DFT results

According to r2SCAN, for the best-conducting or the mean polarisation, Pd2Pb5Te2 (space group R-3m) has an energy of the lowest plasmon for the best-conducting or the mean polarisation of 13.39 eV.
At the r2SCAN, for the best-conducting or the mean polarisation level, Y₅Sn₂Te₅ (space group I4/mmm) (remark: above a zero of ε1 at 1.74 eV that is too damped to count) shows an energy of the lowest plasmon for the best-conducting or the mean polarisation of 15.36 eV.
According to r2SCAN, for the best-conducting or the mean polarisation, Cu₂In₉O₂N₆ (space group I4̄m2) (remark: above a zero of ε1 at 1.21 eV that is too damped to count) has an energy of the lowest plasmon for the best-conducting or the mean polarisation of 14.57 eV.
According to r2SCAN, for the best-conducting or the mean polarisation, Nb2ON2F (space group Fmmm) has an energy of the lowest plasmon for the best-conducting or the mean polarisation of 1.65 eV.
According to r2SCAN, for the best-conducting or the mean polarisation, cubic perovskite BaMoO₃ has an energy of the lowest plasmon for the best-conducting or the mean polarisation of 2.33 eV.
According to r2SCAN, for the best-conducting or the mean polarisation, Ba₃Bi₄O₁₂ (space group Im3̄m) has an energy of the lowest plasmon for the best-conducting or the mean polarisation of 1.66 eV.
At the r2SCAN+rVV10, for the best-conducting or the mean polarisation level, TeSe (space group C2/m) shows an energy of the lowest plasmon for the best-conducting or the mean polarisation of 6.12 eV.
At the PBEsol, for the best-conducting or the mean polarisation level, Sr2AlRhO6 (space group Fm-3m) (wavelength: 555, thickness: 200) shows an energy of the lowest plasmon for the best-conducting or the mean polarisation of 1.35 eV.
At the r2SCAN, for the best-conducting or the mean polarisation level, CuZnSe₂ (space group P3m1) shows an energy of the lowest plasmon for the best-conducting or the mean polarisation of 1.83 eV.
According to r2SCAN, for the best-conducting or the mean polarisation, Li₂Cu₅S₅ (space group R3m) has an energy of the lowest plasmon for the best-conducting or the mean polarisation of 1.99 eV.
According to r2SCAN, for the best-conducting or the mean polarisation, Cu2Ge (space group P-62m) (remark: above a zero of ε1 at 3.10 eV that is too damped to count) has an energy of the lowest plasmon for the best-conducting or the mean polarisation of 16.03 eV.
At the r2SCAN, for the best-conducting or the mean polarisation level, Sc₅CN₄ (space group I4/m) (wavelength: 633, thickness: 10) (remark: above a zero of ε1 at 1.20 eV that is too damped to count) shows an energy of the lowest plasmon for the best-conducting or the mean polarisation of 12.77 eV.
At the r2SCAN, for the best-conducting or the mean polarisation level, Zr₂CN (space group R3̄m) (remark: above a zero of ε1 at 2.09 eV that is too damped to count) shows an energy of the lowest plasmon for the best-conducting or the mean polarisation of 15.27 eV.
According to r2SCAN, for the best-conducting or the mean polarisation, CaTh₃P₃ (space group Pm3̄m) (remark: above a zero of ε1 at 1.59 eV that is too damped to count) has an energy of the lowest plasmon for the best-conducting or the mean polarisation of 12.63 eV.
According to r2SCAN, for the best-conducting or the mean polarisation, MgZr₆Al₃C₈ (space group Pm) (wavelength: 633, thickness: 10) has an energy of the lowest plasmon for the best-conducting or the mean polarisation of 1.25 eV.
At the r2SCAN, for the best-conducting or the mean polarisation level, ScNiC₂ (space group P4/nmm) (wavelength: 633, thickness: 10) (remark: above a zero of ε1 at 0.88 eV that is too damped to count) shows an energy of the lowest plasmon for the best-conducting or the mean polarisation of 14.05 eV.
According to r2SCAN, for the best-conducting or the mean polarisation, Pd₂CuZn₂Ga (space group Pmc2₁) (remark: above a zero of ε1 at 3.74 eV that is too damped to count) has an energy of the lowest plasmon for the best-conducting or the mean polarisation of 13.87 eV.
According to r2SCAN, for the best-conducting or the mean polarisation, ordered Mg₀.₂₅Cd₀.₇₅ (space group Pm3̄m) has an energy of the lowest plasmon for the best-conducting or the mean polarisation of 8.53 eV.
According to r2SCAN, for the best-conducting or the mean polarisation, Y16Cu2P8S7 (space group P-3m1) has an energy of the lowest plasmon for the best-conducting or the mean polarisation of 1.90 eV.
At the r2SCAN, for the best-conducting or the mean polarisation level, Sr₈Ni₇H₂₄ (space group I4/mmm) shows an energy of the lowest plasmon for the best-conducting or the mean polarisation of 1.97 eV.
At the PBEsol, for the best-conducting or the mean polarisation level, ZrN (space group P6₃/mmc) (wavelength: 633, thickness: 10) (remark: above a zero of ε1 at 2.56 eV that is too damped to count) shows an energy of the lowest plasmon for the best-conducting or the mean polarisation of 13.75 eV.
According to r2SCAN+rVV10, for the best-conducting or the mean polarisation, Sr₃Bi₂Br₂ (space group P4/nmm) has an energy of the lowest plasmon for the best-conducting or the mean polarisation of 1.71 eV.
At the r2SCAN, for the best-conducting or the mean polarisation level, ScZr₆N₈ (space group Fm3̄m) shows an energy of the lowest plasmon for the best-conducting or the mean polarisation of 1.77 eV.
At the r2SCAN, for the best-conducting or the mean polarisation level, Cu₂MgS₃ (space group Cc) shows an energy of the lowest plasmon for the best-conducting or the mean polarisation of 2.32 eV.
At the r2SCAN, for the best-conducting or the mean polarisation level, Li₅MgHf₁₈N₂₄ (space group Cm) shows an energy of the lowest plasmon for the best-conducting or the mean polarisation of 1.99 eV.
According to PBEsol, for the best-conducting or the mean polarisation, Co₂Ti₁₀N₅I₃ (space group P4̄m2) (wavelength: 555, thickness: 200) (remark: above a zero of ε1 at 2.17 eV that is too damped to count) has an energy of the lowest plasmon for the best-conducting or the mean polarisation of 15.94 eV.
At the r2SCAN, for the best-conducting or the mean polarisation level, ordered Mg₂.₅Zn₀.₅Ga (space group I4/mcm) shows an energy of the lowest plasmon for the best-conducting or the mean polarisation of 12.42 eV.
According to r2SCAN+rVV10, for the best-conducting or the mean polarisation, La₃Mg₂P₂S₂ (space group R3̄m) has an energy of the lowest plasmon for the best-conducting or the mean polarisation of 1.89 eV.
At the r2SCAN+rVV10, for the best-conducting or the mean polarisation level, Cu₂ZnNiTe₄ (space group I4̄2m) (wavelength: 633, thickness: 10) shows an energy of the lowest plasmon for the best-conducting or the mean polarisation of 2.56 eV.
At the r2SCAN, for the best-conducting or the mean polarisation level, RhTe₂ (space group P3̄m1) (wavelength: 1064, thickness: 10) (remark: above a zero of ε1 at 5.53 eV that is too damped to count) shows an energy of the lowest plasmon for the best-conducting or the mean polarisation of 19.48 eV.
At the r2SCAN+rVV10, for the best-conducting or the mean polarisation level, MgHf₃S₆ (space group I4₁/amd) (remark: above a zero of ε1 at 1.51 eV that is too damped to count) shows an energy of the lowest plasmon for the best-conducting or the mean polarisation of 19.81 eV.
According to r2SCAN, for the best-conducting or the mean polarisation, LaSi₂ (space group P6/mmm) (remark: above a zero of ε1 at 3.38 eV that is too damped to count) has an energy of the lowest plasmon for the best-conducting or the mean polarisation of 13.95 eV.